Relaxed structures from a DFT study of these cases:
- an O vacancy with added H near the interface of SiO2 on Si(001)
- an O vacancy near the interface of SiO2 on Si(001)

They can include metastable forms and reference structures, such as a clean host or a free molecule. Learned potentials proposed many of the starting structures, and made any amorphous part.

A periodic cell (H7O85Si166, charge +3), relaxed in r2SCAN:
258
Lattice="12.1738 0 0 0 12.1738 0 -0.3008 0.1299 29.8115" pbc="T T T"
O 0.991 8.332 -0.001
O 6.002 6.061 0.109
Si 9.377 11.255 0.098
O 3.826 1.385 0.212
Si 2.482 8.956 0.413
Si 2.272 0.935 0.532
O 10.437 10.096 0.469
Si 4.515 5.55 0.649
Si 11.748 7.682 0.621
Si 7.134 10.563 0.623
Si 5.301 1.917 0.707
Si 11.93 3.907 0.732
Si 7.488 6.615 0.672
Si 9.583 3.287 0.886
O 9.895 0.311 0.998
Si 2.337 10.988 1.678
Si 3.543 7.339 1.825
Si 6.132 0.071 1.923
Si 7.226 8.587 1.929
Si 10.926 9.434 1.911
Si 1.135 2.434 1.955
Si 8.44 4.963 2.037
Si 12.125 5.87 1.974
Si 4.841 3.73 2.081
Si 9.68 1.393 2.208
Si 4.192 11.55 3.142
Si 5.351 8.001 3.239
Si 0.535 10.41 3.16
Si 2.94 3.131 3.322
Si 1.789 6.631 3.255
Si 9.064 9.083 3.324
Si 7.828 0.678 3.428
Si 11.602 1.77 3.445
Si 6.671 4.273 3.411
Si 10.278 5.545 3.385
Si 1.147 8.538 4.537
Si 3.569 1.206 4.561
Si 6.018 6.168 4.638
Si 4.771 9.791 4.626
Si 10.906 3.665 4.69
Si 2.387 4.909 4.724
Si 8.467 10.95 4.662
Si -0.026 12.097 4.721
Si 7.232 2.468 4.786
Si 9.678 7.333 4.754
Si 1.806 0.589 6.016
Si 5.358 1.815 6.016
Si 0.55 4.285 6.049
Si 4.229 5.515 6.035
Si 11.549 7.952 6.015
Si 2.951 9.137 5.97
Si 6.62 10.351 6
Si 10.286 11.536 6.043
Si 9.096 3.053 6.073
Si 7.829 6.718 6.053
Si 9.694 1.206 7.392
Si 1.177 2.431 7.37
Si 4.807 3.659 7.373
Si 8.461 4.882 7.406
Si -0.051 6.113 7.389
Si 3.589 7.334 7.379
Si 7.232 8.543 7.398
Si 10.908 9.734 7.414
Si 2.383 10.945 7.381
Si 6.009 12.17 7.372
Si 7.846 0.604 8.724
Si 11.523 1.829 8.735
Si 2.999 3.05 8.739
Si 6.636 4.244 8.745
Si 1.775 6.692 8.748
Si 4.201 11.544 8.748
Si 10.297 5.495 8.751
Si 5.418 7.922 8.756
Si 9.072 9.116 8.762
Si 0.559 10.365 8.758
Si 3.612 1.219 10.098
Si 7.253 2.42 10.101
Si 10.916 3.654 10.102
Si 2.395 4.86 10.112
Si 6.027 6.072 10.103
Si 9.664 7.282 10.135
Si 1.153 8.517 10.094
Si 4.818 9.739 10.122
Si 8.464 10.964 10.091
Si -0.047 12.202 10.112
Si 2.982 9.092 11.446
Si 10.286 11.593 11.448
Si 1.783 0.636 11.463
Si 5.444 1.799 11.474
Si 9.077 3.046 11.454
Si 0.583 4.223 11.473
Si 4.217 5.469 11.479
Si 7.838 6.657 11.5
Si 11.51 7.897 11.461
Si 6.653 10.355 11.467
Si 2.387 10.947 12.74
Si 9.679 1.243 12.83
Si 4.83 3.627 12.823
Si -0.006 6.055 12.798
Si 3.605 7.293 12.844
Si 7.225 8.517 12.808
Si 10.86 9.747 12.771
Si 1.188 2.421 12.908
Si 8.441 4.809 12.874
Si 6.101 12.178 12.864
Si 10.345 5.444 14.118
Si 9.029 9.182 14.138
Si 0.564 10.311 14.061
Si 4.214 11.488 14.098
Si 11.493 1.786 14.239
Si 1.798 6.631 14.206
Si 5.416 7.947 14.202
Si 7.921 0.669 14.283
Si 3.057 3.02 14.254
Si 6.587 4.202 14.267
Si 9.73 7.318 15.362
Si 1.207 8.527 15.443
Si 3.73 1.128 15.523
Si 5.977 6.106 15.529
Si 11.995 12.025 15.523
Si 10.825 3.638 15.589
Si 4.832 9.775 15.588
Si 8.477 10.97 15.612
Si 2.492 4.864 15.655
Si 7.105 2.385 15.759
Si 1.926 12.178 16.405
Si 0.695 3.809 16.749
Si 7.95 6.617 16.651
Si 11.489 8.082 16.693
Si 2.885 9.37 16.846
Si 8.83 3.51 16.9
Si 6.468 10.915 16.867
Si 10.428 10.989 16.981
Si 5.517 1.066 17.076
Si 4.297 5.553 17.081
O 8.512 5.139 17.25
O 2.338 10.887 17.308
O 10.955 9.467 17.414
O 1.06 2.327 17.5
H 4.784 4.346 17.813
O -0.158 6.898 17.777
O 7.884 7.653 17.913
H 9.774 5.573 18.112
O 3.084 8.462 18.203
H 10.286 11.76 18.239
O 6.841 10.151 18.282
O 9.129 3.02 18.458
O 0.744 4.41 18.515
Si 4.133 7.307 18.698
O 10.373 5.317 18.896
Si -0.161 5.796 18.916
Si 7.04 8.654 18.876
Si 1.474 2.742 19.027
O 5.562 8.007 18.993
Si 4.439 1.527 19.218
O 3.052 2.524 19.195
Si 9.48 4.022 19.666
O 3.99 12.245 19.781
O 0.624 2.173 20.247
O 5.5 2.238 20.21
O 3.64 6.726 20.152
O 7.874 8.773 20.247
O 0.3 6.222 20.329
O 8.275 4.737 20.378
O 10.653 3.509 20.573
H 1.983 11.047 20.711
O 5.983 5.777 20.862
O 7.92 1.494 21.037
O 10.522 0.942 21.077
H 2.359 7.904 21.068
O 8.692 11.167 21.077
Si 3.311 11.513 21.108
Si 11.451 2.253 21.202
Si 6.473 2.062 21.51
Si 4.618 6.426 21.45
Si 9.043 0.464 21.624
Si 7.186 4.983 21.572
Si 8.107 9.726 21.552
O 1.625 8.095 21.664
O 4.191 10.275 21.661
Si 0.474 6.981 21.774
O 6.712 3.542 22.12
O 11.253 7.692 22.091
O 3.219 0.477 22.249
O 4.944 7.825 22.158
O 6.678 9.877 22.263
O 3.913 5.329 22.388
O 5.781 1.086 22.598
O 9.168 9.116 22.581
Si 5.177 9.375 22.578
O 11.778 2.699 22.701
O 0.772 5.738 22.742
O 7.77 5.879 22.768
O 9.006 0.552 23.228
Si 4.277 1.2 23.241
O 3.905 2.765 23.174
O 9.967 4.622 23.194
Si 10.351 8.292 23.292
Si 3.84 4.294 23.647
Si 10.971 3.541 23.866
Si 8.938 5.678 23.887
O 9.696 7.076 24.139
O 4.958 9.513 24.176
Si 1.046 5.329 24.283
O 11.292 9.172 24.266
O 11.285 0.28 24.447
O 2.416 4.505 24.359
Si 9.818 0.937 24.578
O 4.222 0.496 24.692
O 10.039 2.535 24.697
O 5.027 4.58 24.703
O -0.13 4.324 24.774
O 1.679 12.035 24.971
O 1.095 6.685 25.121
O 4.806 7.116 25.098
O 8.358 5.103 25.26
Si 5.426 8.574 25.432
O 7.052 8.551 25.568
Si 0.203 12.213 25.615
Si 3.064 0.143 25.783
O 9.029 0.441 25.864
Si 4.936 5.705 25.877
Si 11.167 9.43 25.882
O 9.569 9.47 26.093
O 11.902 10.816 26.318
O 2.25 8.567 26.522
O 0.297 1.384 26.555
Si 1.101 7.429 26.561
Si 8.054 9.291 26.621
O 2.895 1.449 26.728
O 6.282 5.82 26.747
O 11.85 8.199 26.699
O 3.294 11.049 26.747
Si 7.731 5.102 26.753
O 3.653 5.361 26.773
O 7.429 10.772 26.829
O 4.814 9.027 26.861
O 7.411 3.59 27.195
Si 8.264 12.111 27.183
Si 3.323 9.52 27.27
Si 1.544 1.986 27.457
O 1.746 3.608 27.596
O 7.272 1.066 27.745
O 8.746 5.891 27.738
O 1.379 6.266 27.671
Si 2.477 5.057 27.838
O 8.161 8.472 28.006
O 9.327 11.741 28.342
Si 7.282 2.538 28.409
Si 8.751 7.163 28.781
O 1.269 1.26 28.88
O 3.044 9.403 28.858
H -0.137 4.265 29.135
H 6.036 10.471 29.199
O 5.9 2.618 29.26
O 8.575 2.819 29.331
O 3.187 5.147 29.288
O 10.282 7.434 29.309

A periodic cell (H7O85Si166, charge +3), relaxed in r2SCAN:
258
Lattice="12.1738 0 0 0 12.1738 0 -0.3008 0.1299 29.8115" pbc="T T T"
O 5.997 6.056 0.099
Si 9.369 11.248 0.087
O 3.821 1.382 0.194
Si 2.474 8.951 0.412
Si 2.268 0.931 0.525
O 10.431 10.092 0.462
Si 4.512 5.545 0.649
Si 11.745 7.675 0.624
Si 7.127 10.556 0.615
Si 5.299 1.912 0.689
Si 11.926 3.901 0.726
Si 7.483 6.609 0.666
Si 9.578 3.284 0.875
O 9.883 0.312 0.977
Si 2.331 10.984 1.674
Si 3.538 7.333 1.822
Si 6.125 0.067 1.913
Si 1.13 2.427 1.949
Si 7.221 8.581 1.922
Si 10.919 9.43 1.905
Si 8.436 4.956 2.03
Si 12.12 5.862 1.973
Si 4.839 3.72 2.071
Si 9.673 1.387 2.195
Si 4.187 11.544 3.137
Si 5.347 7.993 3.234
Si 0.528 10.402 3.156
Si 2.937 3.122 3.315
Si 1.784 6.622 3.253
Si 9.059 9.075 3.318
Si 7.823 0.67 3.418
Si 11.594 1.759 3.436
Si 6.666 4.264 3.404
Si 10.272 5.535 3.381
Si 1.14 8.529 4.533
Si 3.563 1.198 4.557
Si 6.011 6.158 4.633
Si 4.765 9.783 4.621
Si 10.899 3.653 4.684
Si 2.381 4.897 4.72
Si 9.671 7.323 4.749
Si 8.459 10.942 4.655
Si -0.034 12.088 4.716
Si 7.226 2.458 4.78
Si 1.798 0.579 6.012
Si 5.352 1.805 6.012
Si 0.542 4.271 6.045
Si 4.222 5.504 6.031
Si 7.822 6.707 6.048
Si 11.541 7.94 6.011
Si 2.945 9.127 5.966
Si 6.613 10.342 5.995
Si 10.277 11.526 6.037
Si 9.089 3.041 6.068
Si 9.686 1.194 7.389
Si 1.165 2.418 7.369
Si 4.799 3.648 7.369
Si 8.453 4.87 7.401
Si -0.06 6.1 7.385
Si 3.579 7.322 7.373
Si 7.223 8.532 7.392
Si 10.897 9.723 7.409
Si 2.375 10.934 7.378
Si 6.002 12.16 7.368
Si 7.839 0.591 8.722
Si 11.51 1.814 8.738
Si 2.989 3.037 8.734
Si 6.628 4.231 8.742
Si 10.287 5.481 8.75
Si 1.765 6.679 8.744
Si 5.409 7.908 8.749
Si 4.194 11.532 8.746
Si 9.063 9.102 8.759
Si 0.548 10.354 8.752
Si 3.602 1.208 10.094
Si 7.245 2.408 10.099
Si 10.902 3.64 10.104
Si 2.384 4.845 10.108
Si 6.019 6.06 10.098
Si 9.652 7.266 10.135
Si 1.138 8.505 10.086
Si 4.811 9.722 10.116
Si 8.455 10.949 10.089
Si -0.062 12.183 10.115
Si 2.968 9.081 11.431
Si 1.771 0.629 11.46
Si 5.436 1.784 11.469
Si 9.062 3.033 11.46
Si 0.572 4.211 11.472
Si 4.208 5.452 11.472
Si 7.827 6.637 11.503
Si 11.498 7.884 11.459
Si 6.647 10.33 11.463
Si 10.272 11.569 11.456
Si 2.372 10.934 12.728
Si 9.665 1.224 12.829
Si 4.83 3.614 12.819
Si -0.022 6.043 12.796
Si 3.588 7.282 12.824
Si 7.221 8.496 12.816
Si 10.836 9.718 12.784
Si 6.09 12.153 12.85
Si 1.17 2.409 12.91
Si 8.426 4.795 12.887
Si 10.338 5.428 14.125
Si 0.549 10.304 14.05
Si 4.199 11.478 14.085
Si 11.469 1.787 14.244
Si 3.053 3.012 14.241
Si 1.788 6.628 14.194
Si 5.389 7.935 14.184
Si 9.023 9.119 14.177
Si 7.905 0.627 14.271
Si 6.572 4.18 14.284
Si 9.735 7.26 15.43
Si 1.19 8.523 15.43
Si 3.713 1.115 15.509
Si 5.979 6.121 15.52
Si 11.973 12.015 15.511
Si 10.795 3.634 15.601
Si 2.474 4.855 15.638
Si 4.819 9.764 15.573
Si 8.47 10.936 15.613
Si 7.111 2.333 15.752
Si 1.899 12.184 16.391
Si 0.68 3.797 16.731
Si 7.947 6.537 16.701
Si 11.509 8.055 16.727
Si 2.862 9.384 16.821
Si 8.797 3.483 16.921
Si 6.456 10.891 16.861
Si 10.424 10.967 16.979
Si 5.501 1.04 17.058
Si 4.288 5.541 17.058
O 8.257 5.008 17.222
O 2.32 10.894 17.3
O 10.963 9.454 17.422
O 1.053 2.306 17.469
O -0.032 6.942 17.81
H 4.772 4.376 17.856
O 7.849 7.607 17.937
O 3.078 8.487 18.205
H 10.281 11.746 18.233
O 6.811 10.116 18.281
O 9.158 3.014 18.458
O 0.798 4.399 18.482
Si 4.139 7.335 18.63
O 10.453 5.308 18.854
Si 11.977 5.771 18.886
Si 7.034 8.627 18.879
Si 1.448 2.76 18.994
O 5.545 7.989 19.05
Si 4.419 1.515 19.193
O 3.024 2.493 19.188
Si 9.537 4.15 19.556
O 3.994 12.222 19.781
O 0.574 2.221 20.213
O 5.472 2.226 20.196
O 3.609 6.828 20.221
O 8.281 4.829 20.273
O 0.386 6.179 20.296
O 7.847 8.756 20.263
O 10.522 3.505 20.626
H 2.797 7.352 20.657
O 5.963 5.782 20.839
H 1.996 11.034 20.752
O 7.898 1.443 21.005
O 8.724 11.148 21.039
O 10.529 0.926 21.064
Si 3.328 11.527 21.114
Si 11.398 2.286 21.168
Si 6.479 2.063 21.47
Si 7.234 4.993 21.484
Si 4.685 6.444 21.533
O 1.78 7.868 21.519
Si 8.125 9.73 21.535
Si 9.05 0.454 21.589
Si 0.454 6.888 21.735
O 4.167 10.264 21.709
O 6.751 3.555 22.038
H 1.921 8.661 22.046
O 11.343 7.763 22.062
O 3.231 0.492 22.249
O 4.986 7.855 22.196
O 6.706 9.921 22.275
O 3.906 5.373 22.424
O 5.788 1.123 22.597
O 9.194 9.109 22.553
Si 5.219 9.416 22.61
O 11.768 2.698 22.679
O 7.775 5.886 22.713
O 0.746 5.708 22.757
O 9.004 0.521 23.2
Si 4.287 1.224 23.237
O 3.9 2.787 23.165
O 9.958 4.615 23.19
Si 10.379 8.3 23.267
Si 3.831 4.301 23.669
Si 10.954 3.52 23.845
Si 8.928 5.681 23.849
O 9.733 7.062 24.078
O 4.977 9.532 24.202
Si 1.019 5.304 24.305
O 11.317 9.17 24.253
O 11.29 0.274 24.425
O 2.403 4.504 24.369
Si 9.812 0.916 24.547
O 4.223 0.512 24.684
O 10.017 2.515 24.671
O 5.021 4.586 24.715
O -0.152 4.296 24.778
O 1.682 12.03 24.957
O 1.076 6.68 25.114
O 4.807 7.123 25.091
O 8.326 5.148 25.231
Si 5.436 8.572 25.451
O 7.059 8.538 25.573
Si 0.202 12.217 25.599
Si 3.066 0.143 25.773
O 9.038 0.412 25.839
Si 4.932 5.716 25.887
Si 11.17 9.433 25.873
O 9.57 9.461 26.061
O 11.904 10.819 26.304
O 0.299 1.386 26.538
O 2.254 8.557 26.501
Si 1.096 7.426 26.56
Si 8.063 9.291 26.618
O 2.893 1.442 26.724
Si 7.727 5.117 26.738
O 11.85 8.203 26.692
O 3.301 11.037 26.72
O 3.64 5.378 26.769
O 6.274 5.832 26.757
O 7.429 10.768 26.814
O 4.814 9.014 26.875
O 7.411 3.602 27.173
Si 8.267 12.108 27.165
Si 3.318 9.515 27.266
Si 1.542 1.983 27.452
O 1.746 3.606 27.581
O 7.283 1.076 27.71
O 8.749 5.902 27.716
O 1.367 6.261 27.665
Si 2.47 5.055 27.839
O 8.179 8.48 28.004
O 9.323 11.731 28.328
Si 7.283 2.544 28.387
Si 8.754 7.16 28.778
O 3.024 9.403 28.847
O 1.262 1.255 28.87
H -0.14 4.262 29.129
O 5.898 2.609 29.236
H 6.031 10.463 29.19
O 8.573 2.826 29.312
O 3.182 5.143 29.284
O 10.284 7.425 29.304
O 0.685 8.454 29.805

A periodic cell (H7O85Si166, charge +3), relaxed in r2SCAN:
258
Lattice="12.1738 0 0 0 12.1738 0 -0.3008 0.1299 29.8115" pbc="T T T"
O 0.973 8.331 0.009
O 5.981 6.065 0.107
Si 9.381 11.265 0.062
O 3.823 1.401 0.222
Si 2.47 8.956 0.371
Si 2.265 0.958 0.502
O 10.424 10.092 0.459
Si 4.491 5.556 0.62
Si 7.474 6.624 0.646
Si 11.726 7.681 0.604
Si 7.132 10.578 0.591
Si 5.308 1.931 0.68
Si 11.913 3.922 0.714
Si 9.56 3.294 0.873
O 9.9 0.311 0.98
Si 2.331 10.996 1.685
Si 3.531 7.348 1.834
Si 6.129 0.075 1.916
Si 7.212 8.601 1.913
Si 10.904 9.444 1.906
Si 1.115 2.452 1.955
Si 8.422 4.971 2.027
Si 12.11 5.875 1.994
Si 4.83 3.741 2.08
Si 9.67 1.39 2.19
Si 0.525 10.403 3.146
Si 4.19 11.555 3.131
Si 5.345 8.006 3.23
Si 2.934 3.129 3.31
Si 1.778 6.637 3.252
Si 9.048 9.078 3.315
Si 7.822 0.675 3.418
Si 11.584 1.774 3.437
Si 6.66 4.277 3.406
Si 10.256 5.542 3.385
Si 3.568 1.207 4.573
Si 1.137 8.545 4.558
Si 4.763 9.795 4.634
Si 10.89 3.664 4.705
Si 2.368 4.904 4.733
Si 6 6.17 4.65
Si 8.458 10.949 4.669
Si -0.037 12.1 4.72
Si 7.227 2.465 4.787
Si 9.659 7.334 4.763
Si 1.794 0.585 6.015
Si 5.355 1.82 6.021
Si 4.214 5.508 6.042
Si 11.531 7.95 6.023
Si 2.945 9.142 5.979
Si 6.61 10.351 6.005
Si 10.275 11.537 6.043
Si 9.081 3.051 6.082
Si 0.534 4.283 6.058
Si 7.815 6.715 6.063
Si 9.682 1.205 7.409
Si 1.163 2.425 7.383
Si 4.797 3.654 7.393
Si 8.447 4.88 7.422
Si -0.066 6.113 7.407
Si 3.571 7.331 7.392
Si 7.214 8.542 7.417
Si 10.893 9.738 7.426
Si 2.375 10.95 7.397
Si 6.002 12.176 7.385
Si 7.834 0.604 8.741
Si 11.508 1.821 8.749
Si 2.986 3.04 8.749
Si 6.63 4.233 8.763
Si 10.286 5.487 8.766
Si 1.763 6.688 8.764
Si 5.401 7.912 8.77
Si 9.056 9.122 8.776
Si 0.543 10.37 8.766
Si 4.191 11.553 8.759
Si 3.597 1.22 10.123
Si 7.244 2.413 10.134
Si 10.902 3.643 10.12
Si 2.377 4.847 10.126
Si 6.006 6.058 10.119
Si 9.652 7.283 10.14
Si 1.138 8.522 10.099
Si 4.807 9.744 10.129
Si 8.451 10.97 10.116
Si -0.059 12.198 10.136
Si 2.964 9.111 11.446
Si 1.766 0.641 11.49
Si 5.427 1.793 11.5
Si 9.077 3.026 11.484
Si 0.571 4.2 11.488
Si 4.205 5.436 11.5
Si 7.827 6.647 11.499
Si 11.494 7.909 11.469
Si 6.633 10.362 11.486
Si 10.271 11.593 11.478
Si -0.026 6.051 12.773
Si 3.596 7.299 12.806
Si 7.222 8.51 12.799
Si 10.854 9.749 12.8
Si 2.37 10.953 12.764
Si 9.692 1.235 12.883
Si 4.8 3.596 12.878
Si 8.42 4.805 12.875
Si 6.058 12.171 12.898
Si 1.167 2.414 12.953
Si 10.329 5.454 14.103
Si 0.535 10.362 14.094
Si 1.791 6.639 14.155
Si 5.404 7.946 14.171
Si 9.015 9.154 14.164
Si 4.165 11.519 14.153
Si 7.898 0.648 14.287
Si 11.493 1.782 14.324
Si 3.032 2.969 14.327
Si 6.587 4.183 14.285
Si 9.733 7.293 15.391
Si 1.185 8.521 15.373
Si 5.99 6.125 15.493
Si 10.809 3.698 15.594
Si 2.499 4.909 15.611
Si 4.823 9.755 15.56
Si 8.452 10.952 15.612
Si -0.082 12.044 15.625
Si 3.58 1.047 15.655
Si 7.126 2.356 15.777
Si 0.675 3.992 16.744
Si 7.95 6.58 16.677
Si 11.509 8.085 16.696
Si 2.881 9.263 16.792
Si 8.825 3.539 16.925
Si 6.433 10.918 16.87
Si 4.333 5.501 17.034
Si 10.425 11.007 16.952
Si 1.853 12.206 16.955
Si 5.486 1.079 17.057
O 8.273 5.062 17.207
O 1.057 2.489 17.373
O 10.957 9.481 17.372
O 2.362 10.691 17.352
H 4.819 4.235 17.657
O -0.06 6.976 17.766
O 7.858 7.674 17.879
O 3.07 8.287 18.098
H 10.214 11.742 18.223
H 1.618 0.5 18.342
O 6.795 10.148 18.281
O 9.211 3.091 18.454
O 0.789 4.506 18.479
Si 4.145 7.212 18.675
Si 1.454 2.783 18.933
O 10.474 5.402 18.936
Si -0.172 5.877 18.929
Si 7.009 8.643 18.858
O 5.539 7.984 18.974
Si 4.419 1.576 19.2
O 3.035 2.573 19.158
Si 9.563 4.213 19.583
O 4.002 0.112 19.778
O 0.554 2.251 20.14
O 3.644 6.682 20.141
O 5.467 2.288 20.208
O 7.838 8.761 20.234
O 8.287 4.846 20.293
O 0.473 6.365 20.272
O 10.524 3.525 20.645
H 2.009 11.042 20.697
O 5.985 5.783 20.859
O 10.517 0.932 21.025
O 7.883 1.436 20.979
Si 11.4 2.286 21.129
H 2.378 8.062 21.149
O 8.71 11.14 21.05
Si 3.331 11.531 21.084
Si 4.621 6.422 21.438
Si 6.483 2.082 21.469
Si 7.236 5.006 21.505
Si 8.116 9.708 21.527
Si 9.041 0.455 21.562
O 4.228 10.297 21.635
Si 0.549 6.986 21.767
O 1.725 8.085 21.855
O 6.789 3.553 22.067
O 11.312 7.675 22.093
O 4.939 7.832 22.141
O 3.226 0.473 22.25
O 6.707 9.862 22.286
O 3.931 5.338 22.407
O 9.195 9.086 22.536
O 5.787 1.131 22.589
Si 5.191 9.377 22.551
O 11.778 2.665 22.651
O 0.784 5.696 22.706
O 7.795 5.887 22.738
O 9.004 0.55 23.177
Si 4.285 1.212 23.222
O 3.882 2.77 23.193
O 9.996 4.631 23.191
Si 10.377 8.278 23.257
Si 3.85 4.301 23.65
Si 10.99 3.517 23.811
Si 8.957 5.685 23.85
O 9.716 7.08 24.131
Si 1.047 5.308 24.246
O 4.952 9.513 24.157
O 11.289 9.18 24.252
O 11.27 0.258 24.431
O 2.445 4.543 24.395
Si 9.807 0.936 24.522
O 4.229 0.502 24.681
O 10.047 2.526 24.662
O -0.099 4.27 24.74
O 5.04 4.564 24.719
O 1.673 12.046 24.95
O 1.044 6.671 25.092
O 4.807 7.112 25.096
O 8.365 5.12 25.235
Si 5.419 8.577 25.404
O 7.045 8.553 25.561
Si 0.193 12.209 25.587
Si 3.062 0.148 25.751
O 9.01 0.448 25.822
Si 4.948 5.702 25.87
Si 11.165 9.435 25.857
O 9.568 9.484 26.095
O -0.266 10.815 26.31
O 0.287 1.379 26.541
Si 1.08 7.424 26.516
O 2.238 8.556 26.488
Si 8.051 9.295 26.597
O 2.892 1.447 26.717
Si 7.739 5.104 26.715
O 11.84 8.206 26.693
O 3.272 11.054 26.73
O 3.68 5.369 26.799
O 6.291 5.822 26.752
O 4.802 9.032 26.838
O 7.426 10.773 26.832
Si 8.269 12.116 27.143
O 7.422 3.59 27.168
Si 3.306 9.519 27.222
Si 1.536 1.992 27.418
O 1.739 3.613 27.584
O 1.372 6.273 27.646
O 7.278 1.06 27.741
O 8.75 5.877 27.73
Si 2.466 5.065 27.808
O 8.157 8.474 27.991
O 9.336 11.754 28.315
Si 7.285 2.541 28.374
Si 8.737 7.158 28.747
O 3.019 9.399 28.825
O 1.264 1.284 28.865
H -0.136 4.282 29.124
O 5.901 2.626 29.238
H 6.017 10.483 29.18
O 8.563 2.825 29.322
O 3.145 5.155 29.29
O 10.263 7.424 29.31
